C17H16OS (P-1, triclinic) by r2SCAN+rVV10 -> number of electrons in occupied 2p states per C atom 2.9, occupied C 2p band center relative to the valence band maximum -4.74 eV, number of electrons in occupied 1s states per H atom 0.7, occupied H 1s band center relative to the valence band maximum -5.52 eV, number of electrons in occupied 2p states per O atom 4.6, occupied O 2p band center relative to the valence band maximum -3.71 eV
NiK3H5 (P4/mbm, tetragonal) by r²SCAN -> principal EFG component Vzz at the Ni site 0.76 ×10²¹ V/m², Ni quadrupolar asymmetry parameter ηQ 0.75, Ni quadrupolar coupling constant CQ (absolute value) 2.96 MHz, maximum nickel nuclear quadrupole resonance (NQR) frequency 1.62 MHz
InFrP2S7 (C2, monoclinic) by r2SCAN+rVV10 -> heat of formation -0.67 eV atom⁻¹
MnCuS2 (I-42d, tetragonal) by r²SCAN -> free-carrier plasma energy without interband screening 3.60 eV, minimum unscreened plasma energy over polarizations 3.50 eV, energy of the lowest-lying plasmon 1.63 eV, above-plasmon transparency window width 0.67 eV, total solar absorptance of an opaque surface 57 %, visible transmittance T_vis at a film thickness of 10 nm 84 %
Cd2(PO4)(OH) (P-1) by r²SCAN -> me* at 22° from c 0.46 m_e, conduction-band effective mass normal to that direction 0.41 m_e
Gd3Ni6Si2 (Im-3m) by r²SCAN -> Gd 5d PDOS at EF (states/eV/Gd atom) 0.24, Gd 4f PDOS at EF (states/eV/Gd atom) 0.017, Ni 3d PDOS at EF (states/eV/Ni atom) 0.29, Si 3p PDOS at EF (states/eV/Si atom) 0.29
CuNi4Sb (C2/m, monoclinic) by r²SCAN -> N(EF) with SOC 0.63 per eV per atom
CsAgCdBr4 (P21/m) by r2SCAN+rVV10 -> heat of formation -1.14 eV atom⁻¹
Cu2CaS2 (Pnma, orthorhombic) by HSE -> calculated direct band gap 1.96 eV, calculated band gap with SOC 1.95 eV
CsPd2F6 (Fd-3m) by r²SCAN -> V/N 17.4 Å³/atom
Zn4PdRh3 (I4/mmm, tetragonal) by r²SCAN -> ε″ (interband, 3 eV) 11, ε″ (interband, 5 eV) 5.0
C6H12CaO12Zn (C2/c, monoclinic) by r2SCAN+rVV10 -> convex hull distance ΔE_hull 69 meV/atom, cohesive energy of the solid 4.69 eV atom⁻¹, D_calc 2.23 g/cc
Ga3Au8Ba3 (C2/m, monoclinic) by r²SCAN -> Bader volume averaged over Ba sites 24.8 Å^3, Bader volume averaged over Au sites 25.8 Å^3, Bader volume averaged over Ga sites 16.5 Å^3
Sr2Cu3Si2 (C2/m) by r²SCAN -> principal EFG component Vzz at the Sr site 10.2 ×10²¹ V/m², Sr quadrupolar asymmetry parameter ηQ 0.46, Sr quadrupolar coupling constant CQ (absolute value) 75.4 MHz, maximum strontium nuclear quadrupole resonance (NQR) frequency 12.3 MHz, principal EFG component Vzz at the Si site 2.66 ×10²¹ V/m², Si quadrupolar asymmetry parameter ηQ 0.16
Mg5AgSe6 (C2/m, monoclinic) by r²SCAN -> wavelength of the dip in reflectivity 650 nm, R_min at the reflectivity dip 11 %
MgYLa2Te5 (Cmc21, orthorhombic) by r2SCAN+rVV10 -> plasma energy ħω_p 1.94 eV, root-mean-square Fermi velocity 4.04 ×10⁵ m/s, figure of merit ρ0λ 56.3 ×10⁻¹⁶ Ω m², ωp,min 0.62 eV, maximum plasma energy ħω_p 2.48 eV, product of resistivity and electron mean free path along the most favourable axis 34.5 ×10⁻¹⁶ Ω m²